| Crystal | Space group | Case | Functional | Remark | Result |
|---|---|---|---|---|---|
| tetragonal WSi<sub>2</sub> | I4/mmm | 0.2 atomic percent excess silicon | RPBE + transition-state theory with r2SCAN vibrations | the same calculation in r2SCAN missed its lab check on diffusion in compounds; a lower path may exist; may not be converged with the cell's size | E<sub>a</sub> of the formula-unit net-transport diffusivity (not tracer) at 300 °C, ⊥ c 5.06 eV; log10 of the mass-transport (not tracer) diffusion coefficient of whole formula units in cm²/s at 100 °C in the basal plane -71.1; log10 of the mass-transport (not tracer) diffusion coefficient of whole formula units in cm²/s at 300 °C in the basal plane -47.2; log10 of the mass-transport (not tracer) diffusion coefficient of whole formula units in cm²/s at 400 °C in the basal plane -40.6 |
| tetragonal MoSi<sub>2</sub> | I4/mmm | 0.2 atomic percent excess molybdenum | RPBE + transition-state theory with r2SCAN vibrations | the same calculation in r2SCAN missed its lab check on diffusion in compounds; a lower path may exist; may not be converged with the cell's size | activation energy for net-transport (non-tracer) diffusion of whole formula units along the c axis at 300 °C 2.92 eV; log10 D<sub>c</sub> of whole formula units (D<sub>c</sub> in cm²/s, net transport along c, not tracer) at 100 °C -42.7; log10 D<sub>c</sub> of whole formula units (D<sub>c</sub> in cm²/s, net transport along c, not tracer) at 300 °C -28.9; log10 D<sub>c</sub> of whole formula units (D<sub>c</sub> in cm²/s, net transport along c, not tracer) at 400 °C -25.1 |